ScNb2Mn3 (P4/mmm), at 4 GPa by r2SCAN (remark: doubtful: the cells may be in different spin or electronic states, so their differences needn't come from the stated change) → net spin moment 1.0 μB per atom
MgAuO<sub>2</sub> (C2/m) by PBEsol (remark: without LO-TO splitting) → ω<sub>max</sub>(Γ) 599 1/cm
Au2CrO2 (P-3m1), +1% biaxial strain in the (0001) plane, other dimensions held by HISS (remark: doubtful) → density of electronic states g(E) within roughly 0.2 eV on either side of the Fermi level 0.148 states/eV per atom
GeAlGaO4 (Cc) by PBEsol → polycrystalline longitudinal sound velocity 4.588 km s⁻¹, aggregate shear-wave velocity V<sub>S</sub> 2.591 km s⁻¹, Debye temperature from elastic constants 354.8 K